Calculated properties

formula  space group  system  functional  remark  result
Al8Mo3  C2/m, monoclinic  interstitial Cl (Cl_i), cell_angle_beta 101  PBEsol  not checked against measurements; may not be converged with the cell's size  formation energy above that of the most favorable Cl site, at the Al-rich extreme where the formation energy of a native defect falls to zero 3.28 eV; formation energy above that of the most favorable Cl site, at the Mo-rich extreme where the formation energy of a native defect falls to zero 1.89 eV; defect formation energy relative to the lowest-energy Cl site, with chemical potentials halfway between their extremes 2.06 eV
180° domain boundary on (21-30) in wurtzite ZnS  -  an IDB* broken by a kink at every 2.5 cells, which steps forward by shifting these kinks along, with both directions across the polar axis strained by -2%  PBEsol  not checked against measurements  domain wall energy density 208.7 mJ/m²; domain-wall migration barrier per unit area 105.9 mJ/m²; ΔP (across the wall) 136.3 μC/cm²
unsupported 6-cation-layer slab model of the rutile (P42/mnm) TiO2 (101) surface  -  3 adsorbed H2O per face in a 2×1 cell (50 Å²)  r2SCAN+rVV10  not checked against measurements; these methods wrongly put other TiO2 phases below rutile  energy with respect to bulk rutile (P42/mnm) and gas-phase H2O at 0 K 13.4 meV per cation
interstitial H near the interface of amorphous Al2O3 on β-Ga2O3(-201)  -  0.0 Å into the β-Ga2O3 from interface 2, bonded to 1 O at charge +1, bonded to 1 Ga at charge -1  HSE06  one site in one model; shallow levels aren't counted; its depth differs with its charge  stable charge with the Fermi level at the VBM of β-Ga2O3 1 e; stable charge with the Fermi level at the CBM of β-Ga2O3 -1 e
the gas-phase reaction AlH2(CH3CH(CH3)O) → AlH2 + CH3CH(CH3)O  -  -  r2SCAN-D4//PBE0-D3(BJ)  not checked against measurements  reaction enthalpy at 298 K 459.8 kJ/mol
dissociation of an isolated WCl2Br3 molecule into WCl2Br2 and Br⁻ upon capture of a free electron  -  -  B2GP-PLYP-D3(BJ)//ωB97X-D3(BJ)  not checked against measurements  thermodynamic threshold energy at 0 K -0.94 eV
unsupported (001) nanosheet comprising 6 cationic layers of orthorhombic Pca21-HfO2  -  polar axis c, 1×2 cell, with 2 × (OH⁻ added on the positive face and H⁺ added on the negative face), doped with 1 Y for Hf and 1 interstitial H per 52 Å² cell, dopants in the middle layers  r2SCAN+rVV10  not checked against measurements; includes a lasting rearrangement of the host; sensitive to the arrangement of H; the k-mesh can miss a band edge  ionisation energy E_I on the P+ side 6.65 eV; ionization potential (IP) of the negative polar face 5.78 eV; electron affinity of the positive polar surface 2.52 eV; EA (negative polar face) 1.66 eV; calculated band gap (counting any surface states) 4.13 eV
PbS (lead monosulfide)  Fm-3m, cubic  decohesion between adjacent (110) planes, lead and sulfur in the top layer of each fracture surface, split between planes spaced 2.11 Å apart  PBEsol on rescaled r2SCAN geometries  not checked against measurements  unrelaxed work of separation (both surfaces combined) 1.264 J m⁻²; maximum traction under rigid separation (estimated at the r2SCAN peak-traction opening) 7.99 GPa
water-solvated [Cd(C2H6O7P2)(H2O)4] complex  -  octahedral, singlet, ligand bound by 2 phosphoryl O, protonated at alcohol O and phosphoryl O ×2; ligand, in any protonation state: 1-hydroxyethane-1,1-diphosphonate  B3LYP-D4/C-PCM with no outer waters  -  highest vibrational wavenumber in the harmonic approximation 3825 cm⁻¹
outward hopping of O atoms at the Al3Sc(111) surface with Al/Sc termination  -  from the preferred subsurface site in the top 2.15 Å to the preferred adsorption site, at 1.1 O atoms per nm²  RPBE on rescaled rev-vdW-DF2 geometries  not checked against measurements  overall classical barrier height (ZPE excluded) 0.37 eV
water-solvated [TaCl(OH)4(H2O)] complex  -  octahedral, spin multiplicity 1  B3LYP-D4/C-PCM with no outer waters  -  length of the Ta–Cl bond 2.531 Å; smallest Ta–O bond length to a hydroxido ligand 1.910 Å; longest Ta–O(hydroxo) distance 1.939 Å; d(Ta–OH2) 2.286 Å
Si(111) surface with each topmost Si atom bonded to one H atom  -  etch step (*Si)GeHCl2 + HCl(g) → *SiH + GeHCl3(g) (HCl breaking the last Ge-Si back bond), simulation box with 1.15 nm² in-plane area  r2SCAN+rVV10  -  Ge-Cl distance at the transition state (a bond that the reaction forms) 2.68 Å; Si-H distance at the transition state (a bond that the reaction forms) 1.75 Å; scissile Cl–H bond length in the transition structure 1.80 Å; scissile Ge–Si bond length in the transition structure 2.73 Å; transition-state imaginary frequency ν‡ (lower limit) 791 cm⁻¹
in-plane S divacancy in free-standing puckered monolayer GeS  -  -  rev-vdW-DF2  a further charge may be stable  stable defect charge q (E_F = midgap) 0.00 e
ScGe (scandium monogermanide)  Cmcm, orthorhombic  single-crystalline, (101) top surface, I ∥ [10-1], specularity parameter p = 0 at all surfaces  r2SCAN + a Boltzmann size-effect model  not checked against measurements; its bulk resistivity comes from a calculation that missed its lab check  resistivity of a 5 nm wide square wire at 295 K 97.4 micro-ohm cm; resistivity of a 10 nm wide square wire at 295 K 68.4 micro-ohm cm; resistivity of a 20 nm wide square wire at 295 K 53.3 micro-ohm cm
SiI3OH* → SiI3* + OH* on Si-terminated tetragonal MoSi2(112)  -  -  RPBE//rev-vdW-DF2  not checked against measurements  reaction energy E_rxn, non-interacting separate adsorbates -1.20 eV
diamond-cubic germanium  Fd-3m, cubic  substitutional H impurity (HGe)  HSE06  -  minimum H–Ge interatomic distance in charge state 0 1.56 Å; displacement of H from the lattice site in charge state 0 0.99 Å; minimum H–Ge interatomic distance in charge state -1 1.58 Å; displacement of H from the lattice site in charge state -1 1.05 Å; minimum H–Ge interatomic distance in charge state -2 1.58 Å; displacement of H from the lattice site in charge state -2 1.05 Å
bulk HfF4 crystal  C2/c  etch reaction HfF4(s) + 2 HNMe2(g) → HfF2(NMe2)2(g) + 2 HF(g)  ωB97M-V//r2SCAN+rVV10  only r2SCAN+rVV10 has a lab check's verdict  overall reaction energy per atom removed 5.02 eV
gas-phase reaction SiH2Cl2 → SiH2Cl + Cl  -  -  a collision-limit estimate on ωB97M(2)//PBE0-D3(BJ)  not checked against measurements  upper-bound log10 k(p→∞) at 200 °C, with k in s⁻¹ -33.9; upper-bound log10 k(p→∞) at 300 °C, with k in s⁻¹ -25.0; upper-bound log10 k(p→∞) at 400 °C, with k in s⁻¹ -18.7
C54 TiSi2  Fddd  O migration by the interstitial mechanism, path: the lowest for long-range travel along one line  r2SCAN  not checked against measurements  barrier height for migration 0.48 eV
one Cr atom on free-standing monolayer h-BN with an isolated B vacancy, rim-substituted by 3 O atoms  -  -  HSE06+rVV10 on r2SCAN+rVV10 geometries  the same calculation in r2SCAN+rVV10 missed its lab check  E_b at the lowest-energy site, relative to the free atom (positive = bound) 0.29 eV; E_TS − E_free atom for penetration through the sheet 2.30 eV; energy change from an adatom on the pristine sheet to the most stable site -0.10 eV; transition-state energy for passing through the sheet, relative to an adatom on the pristine sheet 2.49 eV
the 180° domain wall on (11-20) in wurtzite MgTe  -  the armchair inversion boundary  r2SCAN+rVV10  not checked against measurements; small changes of the gap are unreliable  calculated band gap (of a single domain, on the supercell's k-mesh) 3.16 eV; calculated band gap (with the walls, on the supercell's k-mesh) 3.11 eV; valence band maximum referenced to the monodomain VBM 0.07 eV; CBM shift with respect to the single domain 0.02 eV
WC  P-6m2  cleavage on the (11-20) plane, WC-type structure  r2SCAN  this method missed its lab check; r2SCAN probably overstates the clean faces' magnetism; leaves out plastic flow and lattice trapping  lowest mode-I Griffith critical stress intensity K_G among all crack-front directions 2.30 MPa m^0.5; Griffith fracture toughness K_Ic (max. over crack front orientations) 2.45 MPa m^0.5
GeAsSe  Pnna  interstitial P  DD-RSH-CAM  a lower state may be missing; a further charge may be stable; this method missed its lab check  lower end of the stable charge-state range -1 e
beta-gallium sesquioxide  C2/m, monoclinic  Ga vacancy, 1×10²⁰ defects per cm³ on octahedral gallium sites, each of charge -3, ignoring scattering by free electrons and holes, mean over crystal directions  PBEsol (partly with r2SCAN force constants) + T-matrix and Boltzmann transport  the same calculation in r2SCAN missed its lab check on dopants that give free carriers; the defect's scattering is probably a little low; a lower structure may have been missed; this charge state may not be the stable one  κ_ph at 300 K for a 20 nm phonon-boundary scattering length 4.63 W/(m K); κ_ph at 300 K for a 100 nm phonon-boundary scattering length 6.96 W/(m K); κ_ph at 300 K for a 1000 nm phonon-boundary scattering length 10.3 W/(m K)